We ran RPBE ΔSCF on r²SCAN+rVV10 geometries on a Cl atom (bonded to Ti of the surface; one of 2 alike) of reacted WCl6 (split into Cl4W (on N and Ti) and 2 × Cl (on Ti)) on bare TiN(100) (coverage 0.86 per nm²) (remark: its lab check passed, but had no case like this; other products may be lower) and found that its core-level Cl 2p3/2 binding energy (from the Fermi level, calibrated to one measured line) is 197.82 eV. We ran PBEsol ΔSCF on r²SCAN+rVV10 geometries on a surface Cl atom (with no bond; accepting an H bond from N; 1.0 Å below the adsorbate-free surface's top heavy atom) beside reacted tBuNH2 (bonded to the surface, from which Cl came loose) on Si(100)-(2×1), with one Cl on each dimer atom (coverage 0.85 per nm²) (remark: other products may be lower) and found that its core-level Cl 2p3/2 binding energy (from the vacuum level of the adsorbate-free surface, calibrated to one measured line) is 203.03 eV. We ran HSE06 ΔSCF on r²SCAN+rVV10 geometries on a Cl atom (bonded to Si, and to Al of the surface) of intact adsorbed SiMe3Cl on clean amorphous Al2O3 surface (at a coverage of 0.90/nm²) (remark: its lab check passed, but had no case like this; one small patch, and a learned potential made the glass; at best metastable, as a reacted form is lower) and found that its core-level Cl 2p3/2 binding energy (from the vacuum level of the adsorbate-free surface, calibrated to one measured line) is 206.36 eV. When a Cl atom (bonded to S, and to Hf of the surface) of intact adsorbed SOCl2 on hydroxylated m-HfO2(-111) with terminal and bridging OH coverages of 2.3 and 2.3 nm⁻² (at a coverage of 0.76/nm²) is calculated with r²SCAN ΔSCF on r²SCAN+rVV10 geometries (remark: its lab check passed, but had no case like this; partly dissociated, with a bond stretched by over 18%; at best metastable, as a reacted form is lower), the core-level Cl 2p3/2 binding energy (from the vacuum level of the adsorbate-free surface, calibrated to one measured line) is 203.38 eV. When a Cl atom (in Cl4W; bonded to W, and to Ru of the surface; one of 3 alike) of reacted WCl6 (split into Cl4W (on Ru) and 2 × Cl (on Ru)) on bare (0001)-oriented ruthenium surface (at a coverage of 0.99/nm²) is calculated with RPBE ΔSCF on r²SCAN+rVV10 geometries (remark: its lab check passed, but had no case like this; other products may be lower), the core-level Cl 2p3/2 binding energy (from the Fermi level, calibrated to one measured line) is 198.89 eV. When a Cl atom (bonded to 3 W of the surface) of the adsorbed product of the step TiCl4 → TiCl3* + Cl* on W(110), with half a layer of O in threefold hollows (2×1) (coverage 0.88 per nm²) is calculated with r²SCAN ΔSCF on r²SCAN+rVV10 geometries (remark: its lab check passed, but had no case like this; the product may have lower forms), the core-level Cl 2p3/2 binding energy (from the Fermi level, calibrated to one measured line) is 199.05 eV. When a Cl atom (bonded to 2 Zn of the surface) of reacted SiMe3Cl (split into C3H9Si (on F) and Cl (on Zn)) on fluorinated hexagonal (wurtzite) ZnO(10-10) with a surface F density of 11.9 nm⁻² (at a coverage of 0.75/nm²) is calculated with r²SCAN ΔSCF on r²SCAN+rVV10 geometries (remark: its lab check passed, but had no case like this; the surface is metastable, as it has a lower form; other products may be lower), the core-level Cl 2p3/2 binding energy (from the vacuum level of the adsorbate-free surface, calibrated to one measured line) is 205.15 eV. When a Cl atom (in ClHSSb; bonded to Sb) of the adsorbed product of the step O-SbCl2* + H2S → O-SbCl(SH)* + HCl (earlier: SbCl3 binds at O-H and loses Cl as HCl) on α-cristobalite SiO2(101) slab with single (Q3) silanols at a coverage of 4.9 nm⁻² (at a coverage of 0.61/nm²) is calculated with PBEsol ΔSCF on r²SCAN+rVV10 geometries (remark: its lab check passed, but had no case like this; the product may have lower forms; less sure, as electrons probably drifted into a level that the hole pulls down), the core-level Cl 2p3/2 binding energy (from the vacuum level of the adsorbate-free surface, calibrated to one measured line) is 204.79 eV.